Rhenium on the tantalum site (site 2 of 2) in Ta$_3$N$_5$ (Cmcm) (1/18 substitution) was studied in SevenNet-l3i5+D3(BJ) (machine-learned potential), where its substitution energy equals 3.90 eV.

Phosphorus on the antimony site (site 2 of 4) in In$_4$AlAsSb$_4$ (Imm2) (1/12 substitution) was studied in revPBE0+SOC, where its theoretical widest gap near the Fermi level equals 0.910 eV and its theoretical gap between filled and empty levels equals 0.910 eV.